Computed values

At the transition-state theory on r2SCAN+rVV10 level, the reaction O-AlMe2* + MeOH → O-AlMe(OMe)* + CH4 (co-reactant's ligand exchange; following O-H* + AlMe3 → O-AlMe2* + CH4; the grafted Al is bonded to one O and one OH of the surface) on (101)-oriented alpha-cristobalite SiO2 with a silanol number of 4.9 OH/nm2 (all single silanols) (1.63 nm² cell) (remark: this method missed its lab check on barriers) shows a log10 of the rate constant (s⁻¹) for reaction from the adsorbed state at 100 °C of 3.0, a log10 of the rate constant (s⁻¹) for reaction from the adsorbed state at 200 °C of 4.9, a log10 of the rate constant (s⁻¹) for reaction from the adsorbed state at 300 °C of 6.2 and a log10 of the rate constant (s⁻¹) for reaction from the adsorbed state at 400 °C of 7.0. According to transition-state theory on rev-vdW-DF2//r2SCAN+rVV10, the etch step (*N)2(*NH)Si(NH2) + HF(g) → (*N)2(*NH)SiF + NH3(g) (HF replacing NH2) on Si3N4 (amorphous, surface NH2: 4.3 nm⁻², surface NH: 4.3 nm⁻²) (at the Si that starts bonded to N at 1.71, N at 1.71, N at 1.81 and N at 1.85 Å, whose 1.71 Å bond breaks, 1.16 nm² cell) (remark: r2SCAN+rVV10 missed its lab check on barriers; a proton is already shared or passed in the adsorbed state; its edge-sharing tetrahedra may be unusually reactive; one patch of a glass that a learned potential made; one site of one small amorphous model; other bonds change too; the surface is metastable, as it has a lower form) has a log10 of the rate constant in s⁻¹ for reaction from the adsorbed state at 25 °C of -5.2, a log10 of the rate constant in s⁻¹ for reaction from the adsorbed state at 250 °C of 2.6 and a log10 of the rate constant in s⁻¹ for reaction from the adsorbed state at 600 °C of 6.7.